| Crystal | Symmetry | Case | Functional | Remark | Result |
|---|---|---|---|---|---|
| Ir6NiFe | No. 123 | 193Ir Mössbauer effect | DFT (r2SCAN) | - | average isomer shift relative to Ir metal 0.35 mm/s |
| LiMnVP3O12 | No. 2 | - | r2SCAN+U | - | average net Bader charge per Li atom 0.91 e; average net Bader charge per Mn atom 2.01 e; average net Bader charge per V atom 2.49 e; average net Bader charge per P atom 3.90 e; average net Bader charge per O atom -1.43 e |
| Pu2LiS3 | No. 71 | - | DFT (r2SCAN) | - | magnitude of ms(Pu) with SOC 4.75 Bohr magnetons; net spin magnetisation including spin-orbit coupling 10.68 μB per formula unit |
| C9H11Cd2NO13 | No. 2 | - | r2SCAN+rVV10 | - | electron band mass 7.40 m0 |
| C7H10O5 | P1 | - | r2SCAN+rVV10 | - | hull distance 228 meV per atom; cohesive energy (E_coh) 4.66 eV atom⁻¹; ρ 1.59 g/cc |
| Ag4Rb2S3 | No. 12 | - | DFT (r2SCAN) | - | formation energy per atom -0.60 eV atom⁻¹ |
| AlCa12Sr3 | No. 123 | - | DFT (r2SCAN) | - | second-order elastic constant C11 24.3 GPa; second-order elastic constant C12 12.5 GPa; second-order elastic constant C13 15.1 GPa; second-order elastic constant C33 23.5 GPa; second-order elastic constant C44 16.9 GPa; second-order elastic constant C66 16.1 GPa |
| Ca8IrIn2 | C2/m | - | DFT (r2SCAN) | - | electronic density of states N(EF) with SO coupling 0.80 per eV per atom |
| Au3La2Sb | No. 25 | - | DFT (r2SCAN) | - | average Bader volume per La atom 22.5 Å³; average Bader volume per Au atom 26.8 Å³; average Bader volume per Sb atom 29.1 Å³ |
| Zn2Cu2La2CaSi4 | No. 71 | - | DFT (r2SCAN) | - | (ρλ)_max (worst transport axis) 111 ×10⁻¹⁶ Ω m² |
| CdLaTlBr6 | No. 163 | - | r2SCAN+rVV10 | - | hull distance 83 meV per atom; cohesive energy (E_coh) 3.38 eV atom⁻¹; ρ 4.78 g/cc; energy of formation including the spin-orbit interaction -1.491 eV atom⁻¹ |
| CuFe2F8·2H2O | C2/c | - | r2SCAN+U | - | magnetization M 0.00 μ_B/atom |
| Ni3Nd4O8 | No. 139 | - | r2SCAN+U | - | m* of holes parallel to the (001) plane 6.0 m0 |
| InSbS3 | No. 12 | - | r2SCAN + SOC | - | VB spin splitting 0.00 meV; VB spin-splitting coefficient α 0.00 eV Å; spin splitting ΔCB 0.00 meV; conduction-band spin-splitting coefficient α 0.00 eV Å |
| C11H19N4O4P | No. 2 | - | r2SCAN+rVV10 | - | hull distance 145 meV per atom; cohesive energy (E_coh) 4.60 eV atom⁻¹; ρ 1.51 g/cc |
| In5GaBi | P4/mmm | - | DFT (r2SCAN) | - | Fermi-level density of states 0.49 per eV per atom |
| DyNa2SbTe4 | No. 10 | - | r2SCAN+rVV10 shifted to the HSE06 gap | - | n (λ = 589 nm, E nearly ⊥ ab) 3.65; refractive index at 589 nm in a direction 4° from the a axis 4.92; refractive index n along [010] at λ = 589 nm 5.09 |
| Y2RuRhGa | Imm2 | - | DFT (r2SCAN) | - | G-modulus 36.1 GPa; E-modulus 98.2 GPa; Poisson ratio (ν) 0.36; ρ 7.53 g/cc; incompressibility K 116 GPa; universal anisotropy index (5G_V/GR + KV/KR − 6) 1.3 |
| C12H12Br2Cl2CuN2 | No. 2 | - | r2SCAN+rVV10 | - | C 2p orbital occupancy per atom 2.8; VBM-referenced center of mass of the occupied C 2p partial DOS -5.69 eV; Br 4p orbital occupancy per atom 5.6; VBM-referenced center of mass of the occupied Br 4p partial DOS -1.31 eV; Cl 3p orbital occupancy per atom 5.0; VBM-referenced center of mass of the occupied Cl 3p partial DOS -4.14 eV |
| NpTl2GeS4 | No. 10 | - | hybrid DFT (HSE06) | - | theoretical Eg^dir 1.48 eV |
| (NH4)2BeF4 | Pnma | - | r2SCAN+rVV10 shifted to the HSE06 gap | - | direct absorption edge (α = 1 μm⁻¹) 9.32 eV; theoretical blueshift of the absorption onset from the bandgap 0.25 eV; direct absorption edge (α = 10 μm⁻¹) 9.83 eV; direct optical absorption coefficient α at λ = 589 nm 0.00 per μm; theoretical maximum power conversion efficiency of a 0.5 μm thick solar cell from direct absorption 0.0 % |
| ZrPu2Na3S6 | No. 12 | - | DFT (r2SCAN) | - | Pu 6d contribution to N(EF) in states per eV per Pu atom 0.19; Pu 5f contribution to N(EF) in states per eV per Pu atom 1.41; Zr 4d contribution to N(EF) in states per eV per Zr atom 0.89; S 3p contribution to N(EF) in states per eV per S atom 0.040 |
| AgYCa2Se4 | No. 10 | - | r2SCAN+rVV10 | - | second-order elastic constant C44 30.8 GPa; second-order elastic constant C55 33.6 GPa; second-order elastic constant C66 34.0 GPa; second-order elastic constant C15 -9.9 GPa; second-order elastic constant C25 6.1 GPa; second-order elastic constant C35 0.3 GPa |
| Ga3PtBa | No. 107 | - | DFT (r2SCAN) | - | formation energy per atom -0.71 eV atom⁻¹ |
| ZnYb2Se4 | No. 227 | - | r2SCAN+rVV10 | - | average Bader volume per Yb atom 15.1 Å³; average Bader volume per Zn atom 15.0 Å³; average Bader volume per Se atom 33.7 Å³ |
| Y2BaO2 | No. 139 | - | r2SCAN+rVV10 | - | average Bader volume per Ba atom 42.9 Å³; average Bader volume per Y atom 34.4 Å³; average Bader volume per O atom 16.1 Å³ |
| Zr6HfMg | No. 123 | - | DFT (r2SCAN) | - | spectral extent of optical hyperbolicity 0.00 eV; absorptive part ε2 of the interband dielectric function averaged from 800 to 2500 nm 50 |
| C12H11NO2S | No. 2 | - | r2SCAN+rVV10 | - | bulk modulus B0 11 GPa |
| Er4Si2O7S3 | No. 141 | - | r2SCAN shifted to the HSE06 gap | 4f levels left out | direct absorption edge (α = 1 μm⁻¹) 3.99 eV; theoretical blueshift of the absorption onset from the bandgap 0.36 eV; direct absorption edge (α = 10 μm⁻¹) 4.51 eV; direct optical absorption coefficient α at λ = 589 nm 0.00 per μm; theoretical maximum power conversion efficiency of a 0.5 μm thick solar cell from direct absorption 0.1 % |
| Na2MnCl5 | Cmcm | - | hybrid DFT (HSE06) | - | theoretical Eg^dir 2.39 eV |
| Rh2NiBa2 | No. 71 | - | DFT (r2SCAN) | - | average Bader volume per Ba atom 25.8 Å³; average Bader volume per Ni atom 19.0 Å³; average Bader volume per Rh atom 23.4 Å³ |
| Eu2O3 | C2/m | - | DFT (r2SCAN) | - | second-order elastic constant C11 147 GPa; second-order elastic constant C12 123 GPa; second-order elastic constant C13 54.2 GPa; second-order elastic constant C22 236 GPa; second-order elastic constant C23 88.6 GPa; second-order elastic constant C33 248 GPa |